yttrium oxide (Y$_{5}$O) (R$\bar{3}$m, No. 166) was studied in DFT (LDA), where its computed band gap equals 0.0 eV. the Hf-Cr-Ru-Al compound HfCrRuAl (F$\bar{4}$3m, No. 216) (spins parallel) was studied in hybrid DFT (HSE06), where its net moment equals 0.8 μB/atom. Within hybrid DFT (HSE06), BeHgSnSe4 (I-4) is found to have a computed smallest direct gap of 1.552 eV and a hole mass (harmonic mean over directions) of 0.296 m_e. the Co-Ru-Al compound CoRuAl (P3m1, No. 156) (on the lattice of CoAgAl) was studied in DFT-PBEsol, where its density of states within about 0.2 eV of the Fermi level equals 1.020 states/eV per atom, its spin polarisation near the Fermi level equals -31.09 %, its shear modulus (Hill average) equals 69.84 GPa, its Young's modulus (Hill average) equals 173.5 GPa, its elastic constant C11 equals 234.3 GPa and its elastic constant C12 equals 83.31 GPa. the Sr-Ir-Pt-In compound Sr$_{2}$IrPt$_{3}$In$_{4}$ (P$\bar{4}$m2, No. 115) (at 6 GPa) was studied in DFT (r2SCAN) (remark: doubtful: the k-mesh, or the interpolation on it, may be too coarse), where its lattice constant a equals 4.384 Å, its lattice constant c equals 11.25 Å, its shortest distance from Sr to its first shell of neighbours equals 3.343 Å and its longest distance from Sr to its first shell of neighbours equals 3.650 Å. Within hybrid DFT (HSE06), the Ru-Ni compound RuNi$_{5}$ (Amm2, No. 38) (+2.4% biaxial strain in the (010) plane) (remark: doubtful: the cells may be in different spin or electronic states, so their differences needn't come from the stated change) is found to have a net moment of 0.9 μB/atom. Within rVV10, niobium tungsten selenide (Nb$_{4}$WSe$_{10}$) (R3m, No. 160) (+3% biaxial strain in the (0001) plane, other dimensions held) is found to have a density of states within about 0.4 eV of the Fermi level of 0.651 states/eV per atom, an energy relative to the unstrained cell of 21.97 meV/atom and a mean in-plane stress, positive in tension of 4.959 GPa. Within rev-vdW-DF2, HfTiZr4Si4 (P4/m) (+1% biaxial strain in the (001) plane) is found to have a computed band gap of 0.0 eV. Within DFT (r2SCAN), lanthanum iridium oxide (La$_{2}$IrO$_{5}$) (I4/m, No. 87) (-1.6% biaxial strain in the (100) plane) is found to have a lattice constant c of 5.608 Å, a density of 7.880 g/cm³, a mean distance to the nearest neighbour of 2.093 Å, a shortest distance from Ir to its first shell of neighbours of 1.922 Å, a longest distance from Ir to its first shell of neighbours of 1.933 Å and a strain normal to the (100) plane of 1.224 %. Within HSEsol, the Sr-Hg-In-Bi compound SrHg$_{2}$InBi (C2/m, No. 12) (+2% biaxial strain in the (010) plane) is found to have a computed band gap of 0.0 eV. Within DFT (r2SCAN), Al4 As3 N1 (Amm2, No. 38) (at 4 GPa) is found to have a lattice constant a of 3.720 Å, a lattice constant b of 7.514 Å, a lattice constant c of 10.51 Å, a density of 3.918 g/cm³, a mean distance to the nearest neighbour of 2.162 Å and a shortest distance from Al to its first shell of neighbours of 1.952 Å. Within DFT-PBEsol, Cd4 Hg1 Se5 Te1 Zn1 (Cm, No. 8) (+1.5% uniaxial strain along [001]) is found to have a volume of 28 Å³/atom. Within hybrid DFT (HSE06), Se4 Ta1 Te2 W2 (P3m1, No. 156) (remark: doubtful: it includes the strain energy of another functional's geometry) is found to have an energy of formation of -0.5 eV/atom. ordered LaCoSi$_{0.5}$Ge$_{0.5}$P (P2$_{1}$/m, No. 11) (spins alternating (010) planes) was studied in hybrid DFT (HSE06), where its net moment equals 0.0 μB/atom. Within MACE-MPA-0 (machine-learned potential), ordered Mg$_{0.125}$Zn$_{0.875}$O (P3m1, No. 156) is found to have an energy of formation of -1.7 eV/atom. Within hybrid DFT (HSE06), manganese nitride (Mn$_{2}$N) (P$\bar{3}$1m, No. 162) is found to have a net moment of 3.0 μB/atom. Within MACE-MPA-0 (machine-learned potential), ordered Sn$_{0.5}$Ge$_{0.5}$Sc$_{2}$Se$_{4}$ (R3m, No. 160) is found to have a volume of 27 Å³/atom. Within sX-LDA, Ge2 O7 Pb2 Zn1 (P$\bar{4}$2$_{1}$m, No. 113) is found to have a computed band gap of 3.3 eV. Within DFT-PBEsol, the Co-Ag-Cu compound Co$_{9}$AgCu$_{2}$ (P$\bar{1}$, No. 2) is found to have a longest distance from Ag to its first shell of neighbours of 2.578 Å. Within r²SCAN+SOC, the Sc-Hf-Ag compound Sc$_{3}$HfAg$_{4}$ (I4/mmm, No. 139) (I4/mmm order with 42% unlike pairs) (remark: doubtful: it includes the strain energy of another functional's geometry) is found to have an energy relative to the P4/mmm order of 1.134 meV/atom. Within DFT (r2SCAN), strontium scandium oxide (Sr$_{3}$Sc$_{4}$O$_{9}$) (R3, No. 146) (on the lattice of Sr3Lu4O9) is found to have a mean electron mass of 0.70 m_e. Within DFT-PBEsol, Ag3 As2 Ca3 Sb1 (P$\bar{6}$2m, No. 189) is found to have an elastic constant C44 of 43.23 GPa, a Poisson's ratio (Hill average) of 0.255, a longitudinal speed of sound in a polycrystal of 4.432 km/s, a transverse speed of sound in a polycrystal of 2.543 km/s and an elastic Debye temperature of 301.8 K. Within DFT (r2SCAN), Cs2Zn2SbP (P-6m2) (on the lattice of Cs2Zn2AsP) is found to have a density of states within about 0.2 eV of the Fermi level of 0.064 states/eV per atom. Within PET-OMat-S (machine-learned potential), the Cr-Hf compound Cr$_{3}$Hf$_{4}$ (I4/mmm, No. 139) is found to have a shear modulus (Hill average) of 37.86 GPa, a Young's modulus (Hill average) of 99.43 GPa, an elastic constant C11 of 168.8 GPa, an elastic constant C12 of 49.18 GPa, an elastic constant C13 of 60.29 GPa and an elastic constant C33 of 125.3 GPa.